crystal & functional & remark & result \\
\hline
In0.25Ga0.75As0.1875Sb0.8125/Al0.125Ga0.875Sb heterojunction, pseudomorphic on GaSb(001) & HSE06 with spin–orbit coupling & - & CBM of the second layer relative to the first layer 0.366 eV; VBM of the first layer relative to the second layer 0.0151 eV; calculated Eg(first layer) 0.335 eV; calculated Eg(second layer) 0.716 eV \\
GaAs/In0.1875Al0.0625Ga0.75As0.875Sb0.125 heterojunction, pseudomorphic on GaAs(001) & HSE06 with spin–orbit coupling & - & CBM of the second layer relative to the first layer -0.157 eV; VBM of the first layer relative to the second layer -0.252 eV; calculated Eg(first layer) 1.30 eV; calculated Eg(second layer) 0.895 eV \\
Hg0.25Zn0.125Cd0.625S/InP heterojunction, pseudomorphic on InP(110) & HSE06 with spin–orbit coupling & this method failed a lab check: barrier for electrons & CBM of the second layer relative to the first layer 0.416 eV \\
In0.25Al0.125Ga0.625As/Al0.125Ga0.875As0.75Sb0.25 heterojunction, pseudomorphic on GaAs(001) & HSE06 with spin–orbit coupling & - & CBM of the second layer relative to the first layer 0.250 eV; VBM of the first layer relative to the second layer -0.306 eV; calculated Eg(first layer) 1.16 eV; calculated Eg(second layer) 1.10 eV \\
β-Al1.25In0.25Ga0.5O3/β-Al0.75Ga1.25O3 heterojunction, pseudomorphic on β-Ga2O3(−201) & a dielectric-dependent hybrid with spin–orbit coupling & - & CBM of the second layer relative to the first layer -0.205 eV; calculated Eg(first layer) 5.96 eV; calculated Eg(second layer) 5.73 eV \\
CdSe/Cd0.625Mg0.375Se heterojunction, pseudomorphic on Zn0.125Cd0.875Se(001) & HSE06 with spin–orbit coupling & - & CBM of the second layer relative to the first layer 0.434 eV; VBM of the first layer relative to the second layer 0.272 eV; calculated Eg(first layer) 1.37 eV; calculated Eg(second layer) 2.08 eV \\
BaSnO3/LaSc0.25Y0.75O3 on LaSc0.25Y0.75O3(001) & a dielectric-dependent hybrid with spin–orbit coupling & this method failed a lab check: barrier for electrons & CBM of the second layer relative to the first layer 4.26 eV \\
CdS0.6875Se0.3125/ZnS0.3125Te0.6875 heterojunction, pseudomorphic on InP(001) & HSE06 with spin–orbit coupling & - & CBM of the second layer relative to the first layer 0.949 eV; VBM of the first layer relative to the second layer -0.983 eV; calculated Eg(first layer) 1.79 eV; calculated Eg(second layer) 1.75 eV \\